Q: What does r2SCAN meta-GGA give for Th₂CaSb₃ (Immm, No. 71)?
A: The incompressibility is 65 GPa.

Task: estimate the r2SCAN meta-GGA result for Ti₂₄S₂₅ (C2, No. 5).
Answer: incompressibility 138 GPa

Q: What does r2SCAN meta-GGA give for UMnO₄ (Cmmm, No. 65)?
A: The incompressibility is 139 GPa.

Q: What does r²SCAN+rVV10 give for Bi₂PtNi (P3̄m1, No. 164)?
A: The incompressibility is 114 GPa.

Q: What does r2SCAN meta-GGA give for GaRhCoSc (F4̄3m, No. 216)?
A: The incompressibility is 144 GPa.

Task: estimate the r²SCAN+rVV10 result for B2S2O9 (C2).
Answer: incompressibility 42 GPa

Q: What does r2SCAN meta-GGA give for VAl₂CuN₄ (I4̄2m, No. 121)?
A: The incompressibility is 201 GPa.

Q: What does DFT (PBEsol) give for Sc₆GeS₅ (P6₃22, No. 182)?
A: The incompressibility is 103 GPa.

Task: estimate the r²SCAN+rVV10 result for ReW₂VZr₂O₁₆ (P1̄, No. 2).
Answer: incompressibility 114 GPa

Experimentally, GeS (alpha-SnS type, Pnma) has a bulk modulus of 40.7 GPa.
Q: What does r²SCAN+rVV10 give for GeS (Pnma, No. 62)?
A: The incompressibility is 30 GPa.

Q: What does r2SCAN meta-GGA give for Dy2Ru2Sn (C2/c)?
A: The incompressibility is 110 GPa.

Q: What does r2SCAN meta-GGA give for Y₃Si₂As (Pmmn, No. 59)?
A: The incompressibility is 87 GPa.